{"formula": "CuAlSnSe4", "sg": "I-4", "case": "+1% (001) biaxial strain", "xc": "hybrid DFT (HSE06)", "remark": "without LO-TO splitting", "maximum zone-center phonon frequency (no LO-TO splitting) [cm^-1]": 348}